DFT results

B segregated to the (21-31) twin boundary in hexagonal close-packed Ru, boundary loaded with 1.07 solute atoms per nm² by DFT-r2SCAN (remark: this method missed its lab check) → segregation energy from its most stable site in bulk Ru (negative if bound) (most stable site) -2.27 eV
monoclinic zirconium(IV) oxide (P2_1/c), Ti_Zr, charge -2, spin 1, about C1 symmetry, nucleus: O with 2 Zr at 1.98 to 2.08 Å and 1 Ti at 2.15 Å, 2.15 Å from the atom with the most spin by DFT-HSE06 → principal ¹⁷O hyperfine value (smallest in size) 0.39 MHz, principal ¹⁷O hyperfine value (middle in size) 1.35 MHz, principal ¹⁷O hyperfine value (largest in size) 2.30 MHz, core-polarization part of the isotropic ¹⁷O hyperfine coupling -0.41 MHz
surface reaction CoCl2* + SiI3* ⟶ CoCl* + SiClI3* on the Si-terminated CoSi2(111) slab by RPBE//rev-vdW-DF2 (remark: this method puts whole depositions too far uphill) → reaction energy (each species adsorbed separately) 0.57 eV
a-MoO3 surface (4.1 OH nm⁻²) representing the native oxide of molybdenum, reaction [C4H9O3P]H* + HfCl4 → [C4H9O3P]HfCl3* + HCl at a full inhibitor layer of butylphosphonic acid (bound by BuPO3H2 + OH* → PC4H10O3* + H2O; 3.4 per nm²), slab cell with a surface area of 1.46 nm² by ωB97M-V//r²SCAN+rVV10 (remark: not checked against measurements; a chelated product may be lower; one patch of a glass that a learned potential made) → reaction energy (from the separated reactants to the adsorbed products) -1.54 eV, reaction energy (from the separated reactants to the separated products) -1.31 eV
Si DB with three O nearest neighbours near the interface of SiO2/4H-SiC, polar faces, 4.6 Å into the amorphous SiO2 from interface 1, the Si face, (0001), of 4H-SiC against SiO2, total charge 0, reaction: Si-H + HCl → Si-Cl + H2 by RPBE (remark: one path at one site in one model; not checked against measurements) → energy of the initial state relative to the neutral passivated site alone and HCl in the gas 0.96 eV, energy of the transition state relative to the neutral passivated site alone and HCl in the gas 2.31 eV, reaction energy from separated reactants to separated products -0.15 eV
α-cristobalite SiO2(101) with 4.9 single silanols per nm², bis(ethylcyclopentadienyl)ruthenium adsorbed on a full inhibitor layer of (dimethylamino)trimethylsilane (bound by SiMe3(NMe2) + H* → SiC3H9* + C2H7N; 2.5 per nm²), less one molecule per cell,, 1.63 nm² cell by optB88-vdW//r²SCAN+rVV10 (remark: not checked against measurements) → molecular adsorption energy (negative if bound) -1.12 eV
amorphous SiOCN (hydrogen content 11 at.%, cell composition Si40O40N18C10H14), one H2O molecule, lowest-energy solute site in one amorphous cell, centred 1.89 Å from the nearest atom of the solute-free host, minimum solute–host separation r(O–H) = 1.82 Å by r²SCAN on r²SCAN+rVV10 geometries (remark: not checked against measurements; the glass is a bond-switching model; for the intact gas, which may also react with the glass) → solution energy (from the free gas, negative if bound) -0.47 eV
HfO2 in the antipolar Pbca phase with W substituting on 6.25% of cation sites and cation vacancies on 3.12% of cation sites compensating the charge, fully relaxed Hf29W2O64 supercell, one special quasi-random structure by r²SCAN+rVV10 → mean Bader charge of W 3.12 e, mean Bader charge of Hf 2.73 e, mean Bader charge of O -1.33 e
AlN (P63mc), wurtzite structure, in biaxial tension in (10-10), equal strains in the plane, free along its normal by DFT-r2SCAN → mean in-plane true stress (at 0.8% biaxial strain) 3.41 GPa, mean in-plane true stress (at 2% biaxial strain) 8.29 GPa, mean in-plane true stress (at 4% biaxial strain) 15.8 GPa, mean in-plane true stress (at 6% biaxial strain) 22.5 GPa, mean in-plane true stress (at 8% biaxial strain) 28.1 GPa, mean in-plane true stress (at 10% biaxial strain) 32.9 GPa
layered hexagonal (held flat) AlN with B on 12.5% of the cation sites, stress-free, one quasi-random Al42B6N48 cell by DFT (LDA) (remark: not checked against measurements) → energy relative to the wurtzite phase 274.2 meV per formula unit
amorphous In-Ga-Zn-O (In:Ga:Zn = 1:1:2), Ga atom (neighbours O at 1.83, 1.88 and 1.89 Å; H at 1.55 Å; nearest metal In at 2.89 Å; 1.55 Å from the defect) at an O vacancy holding one H (charge -1; as H on metal; the missing O was bonded to 2 Ga and 1 Zn; nearest metals Ga at 1.6 Å, Zn at 2.0 Å, In at 3.0 Å, Zn at 3.2 Å and Zn at 3.4 Å) by r²SCAN ΔSCF (remark: not checked against measurements; a learned potential made the glass; it may ionize in a larger cell; metals trap two of the electrons, and in HSE06 such forms are almost never as stable as charge +1; includes a lasting rearrangement of the glass; without the cell's charged background, about 0.2 eV higher per unit of positive charge) → core-level Ga 2p binding-energy shift (relative to its element's mean in the defect-free film) -0.27 eV
the aqueous cleavage of the Si-H bond of SiH2(GeH3)-H (a cluster model of SiGe) by OH⁻, 3 further explicit waters, etchant at 1 mol/L, associative path by PBE0-D3(BJ)/SMD//B3LYP-D4 (remark: this method missed its lab check) → Gibbs energy of the reactant complex relative to the separated reactants (25 °C) 29.6 kJ/mol, Gibbs energy of the first transition state relative to the separated reactants (Si-O forms, 25 °C) 55.6 kJ/mol, Gibbs energy of the first intermediate relative to the separated reactants (adduct, 25 °C) 25.9 kJ/mol, Gibbs energy of the second transition state relative to the separated reactants (Si-H breaks, 25 °C) 66.3 kJ/mol, Gibbs energy of the second intermediate relative to the separated reactants (with the bond broken and a new group on the center, 25 °C) 51.5 kJ/mol, Gibbs energy of the product complex relative to the separated reactants (25 °C) -53.2 kJ/mol
Ge (germanium), (C_Ge–H_i) defect complex, spin state with total moment 1 μB for defect charge 0 and 0 μB for defect charge -1, metastable form of the defect at charge -1 by HSE06 + one-dimensional multiphonon theory (remark: such values missed their lab check badly, and real capture can be far faster) → direct multiphonon capture cross-section at 300 K (electron capture at charge 0) 4.9e-14 cm², direct multiphonon capture cross-section at 150 K (electron capture at charge 0) 9.6e-14 cm², direct multiphonon capture cross-section at 450 K (electron capture at charge 0) 3.3e-14 cm², direct multiphonon capture coefficient at 300 K (electron capture at charge 0) 1.2e-06 cm³/s, activation energy of the capture cross-section near 300 K (electron capture at charge 0) -0.03 eV
amorphous Si3N4 with 4.3 NH2 and 4.3 NH per nm², reaction [C2F3O2]* + Hf(NMe2)4 → NMe2* + [C2F3O2]Hf(NMe2)3 (Hf(NMe2)4 = tetrakis(dimethylamido)hafnium) at a full inhibitor layer of CF3COOH (bound by CF3COOH + NH2* → C2O2F3* + NH3; 3.4 per nm²), less one molecule per cell,, 1.16 nm² cell by optB88-vdW//r²SCAN+rVV10 (remark: not checked against measurements; an unconfirmed saddle; its edge-sharing tetrahedra may be unusually reactive; one patch of a glass that a learned potential made; the slab has a lower form) → transition-state energy (relative to the separated reactants) 1.07 eV, activation barrier (from the adsorbed state) 2.12 eV
reaction AlH2(iPr-amd)* → AlH2* + iPr-amd* on Al/Ni-terminated NiAl(110), iPr-amd: N,N'-diisopropylacetamidinate by optB88-vdW//rev-vdW-DF2 (remark: this method puts whole depositions too far uphill) → reaction energy (each species adsorbed separately) 0.79 eV
ZnInGaO4 (IGZO) (R3m), Y_Ga by r²SCAN with HSE06 band edges → only stable charge 0.00 e